Simulation summary

monoclinic Nb13LiO33 in C2/m, No. 12 by r²SCAN with the gap of HSE06, with independent particles => optical constant k of the film at 532 nm 0.00, film RI at 532 nm 2.24
rhombohedral MgCaBaTe3 in R3m, No. 160 by r²SCAN with the gap of HSE06, with independent particles => optical constant k of the film at 532 nm 0.02, film RI at 532 nm 2.71
rhombohedral Ti4Hg3SrO12 in R3, No. 146 by r²SCAN with the gap of HSE06, with independent particles => optical constant k of the film at 532 nm 0.00, film RI at 532 nm 2.61
monoclinic TiZrLa2O4N2 in Pc, No. 7 by r²SCAN with the gap of HSE06, with independent particles => optical constant k of the film at 532 nm 0.00, film RI at 532 nm 2.61
trigonal TiSi3C4 in P3m1, No. 156 by r²SCAN with the gap of HSE06, with independent particles => optical constant k of the film at 532 nm 0.25, film RI at 532 nm 3.46
rhombohedral TiHfBiAgO6 in R3, No. 146 by r²SCAN with the gap of HSE06, with independent particles => optical constant k of the film at 532 nm 0.00, film RI at 532 nm 2.36
SiTe2 in I-42d by r²SCAN with the gap of HSE06, with independent particles => optical constant k of the film at 532 nm 0.01, film RI at 532 nm 3.28
tetragonal Ti2GeO6 in P42/mnm, No. 136 by r²SCAN with the gap of HSE06, with independent particles => optical constant k of the film at 532 nm 0.00, film RI at 532 nm 2.39
monoclinic NbTa3Tl2O11 in C2/c, No. 15 by r²SCAN with the gap of HSE06, with independent particles => optical constant k of the film at 532 nm 0.00, film RI at 532 nm 2.59
rhombohedral SnTi2SrO6 in R3m, No. 160 by r²SCAN with the gap of HSE06, with independent particles => optical constant k of the film at 532 nm 0.00, film RI at 532 nm 2.54
HfTiNb4O8N4 in P21 by r²SCAN with the gap of HSE06, with independent particles => optical constant k of the film at 532 nm 0.00, film RI at 532 nm 2.90
spinel Al2ZnS4 by r²SCAN with the gap of HSE06, with independent particles => optical constant k of the film at 532 nm 0.00, film RI at 532 nm 2.51
monoclinic TiLaSrN3 in C2/c, No. 15 by r²SCAN with the gap of HSE06, with independent particles => optical constant k of the film at 532 nm 0.00, film RI at 532 nm 2.82
rhombohedral HfPb2GeO6 in R3m, No. 160 by r²SCAN with the gap of HSE06, with independent particles => optical constant k of the film at 532 nm 0.00, film RI at 532 nm 2.44
monoclinic Th4TiGe4MoN14 in Cm, No. 8 by r²SCAN with the gap of HSE06, with independent particles => optical constant k of the film at 532 nm 0.00, film RI at 532 nm 2.62
TiTaNbO4N2 in P-1 by r²SCAN with the gap of HSE06, with independent particles => optical constant k of the film at 532 nm 0.00, film RI at 532 nm 2.88